Formula & Symmetry & System & Theory & Remark & Result \\
\hline
Pd₅Au & C2/m & - & MVS & - & average DOS within approximately ±0.2 eV of the Fermi level 1.766 states/eV per atom \\
In₄Al₂P₃As₃ & Pmm2 & neutral In vacancy (VIn) (site 4 of 4), supercell size: 24 atoms, reference: pure elements & PET-OMat-S (machine-learned potential) & - & E_form 2.4 eV \\
ErFe2B2 & I4/mmm & (100) surface, 7.1 Å film & PBEsol & - & average DOS within approximately ±0.2 eV of the Fermi level 1.658 states/eV per atom; spin polarization P close to the Fermi level -70.90 %; largest local magnetic moment (spin contribution) 2.620 Bohr magnetons \\
Ca₃WN₃ & P6₃/m & (0001) surface plane, 12.5 Å thick film & PBEsol & - & E_vac − E_F 2.8 eV \\
Ti₂WIn & P4/mmm & neutral W antisite on the Ti site (WTi), 32-atom host supercell & PBEsol & - & average DOS within approximately ±0.4 eV of the Fermi level 0.626 states/eV per atom \\
Hf₅TaRu₆ & Immm & (001) surface plane, 13.6 Å thick film & SG4 & doubtful: it includes the strain energy of another functional's geometry & specific surface energy 2.4 J m⁻² \\
Zr₃Ag₃S₈ & R3̄m & substitutional Hf impurity at the Zr site (HfZr), substitution level 1/6 & PBEsol & - & substitutional energy 0.0 eV \\
Mg₅HfAg₄ & P4/mmm & - & PET-OMAD-S (machine-learned potential) & - & cell volume per atom 18 Å3/atom \\
Y₂Ni₂Ga & Immm & (100) surface plane, 8.3 Å thick film & LDA & - & E_vac − E_F 3.7 eV \\
Mg₄La₂PtCu & Amm2 & - & M11-L & - & average DOS within approximately ±0.4 eV of the Fermi level 0.536 states/eV per atom \\
Mg2Sc3GaO8 & Cm & - & HSE06 & - & calculated largest gap near E_F 5.192 eV; calculated energy gap between occupied and unoccupied states 5.192 eV \\
MgMnP & P4/nmm & (100) surface plane, 5.6 Å thick film & LDA & - & average DOS within approximately ±0.2 eV of the Fermi level 0.821 states/eV per atom; spin polarization P close to the Fermi level -1.40 %; largest local magnetic moment (spin contribution) 2.967 Bohr magnetons \\
LuO2 & C2/m & - & HSE06 & - & calculated lowest direct bandgap 6.081 eV \\
ordered Mg₀.₂₅Cd₀.₇₅Se & P4̄3m & - & LDA & - & orientationally averaged effective hole mass (harmonic average) 0.205 m_0; E_mix (ref. CdSe and MgSe, both F4̄3m) 4.088 meV per atom \\
CoPtCu2 & I-4m2 & (100) surface, 3.7 Å film & PBEsol & - & specific surface energy 2.0 J m⁻² \\
YVOSe₂ & C2/m & substitutional La impurity at the Y site (La_Y), substitution level 1/6 & r2SCAN & - & unit-cell edge length a 11.60 Å; unit cell dimension b 3.728 Å; cell parameter along the c axis 8.439 Å; average nearest-neighbor distance at the 3-coordinate dopant site 2.444 Å; relative change in volume per atom 1.054 % \\
Mg2SeS & P4/mmm & - & PBEsol & - & ω_max(Γ) of the simulation cell 264.9 1/cm; E_mix (ref. MgSe and MgS, both Fm3̄m) 21.89 meV per atom \\
SrAuZn₃ & I4mm & (100) surface plane, 4.3 Å thick film & HISS & - & calculated VBM–CBM gap 0.0 eV \\
Hf₃Co₂Zn₃ & P6̄2m & - & PBEsol & - & softest optical mode frequency at q = 0 (negative if unstable) 84.05 1/cm \\
MgSn₇O₈ & Amm2 & sheet, 1 ML & HSE06+D3(BJ) & doubtful & CBM depth below vacuum 2.1 eV \\
Pd₈Cu₂In & C2/m & - & r2SCAN & - & average DOS within approximately ±0.4 eV of the Fermi level 0.865 states/eV per atom \\
ordered MoVS₁.₅Te₂.₅ & P3m1 & neutral vanadium antisite on the Te site (site 5 of 5), 36-atom host supercell & rVV10 & - & average DOS within approximately ±0.4 eV of the Fermi level 0.422 states/eV per atom; spin polarization P close to the Fermi level -5.52 %; cell spin magnetic moment 2.75 Bohr magnetons; largest local magnetic moment (spin contribution) 0.886 Bohr magnetons \\
Mo₃VS₆Se₂ & Pm & neutral Se antisite on the S site (Se_S) (site 2 of 6), supercell size: 24 atoms, reference: pure elements & OFR2 & doubtful: it includes the strain energy of another functional's geometry & E_form 0.5 eV \\
ScZr₉In₂ & P4/mmm & - & HSE06 & - & average DOS within approximately ±0.4 eV of the Fermi level 0.837 states/eV per atom \\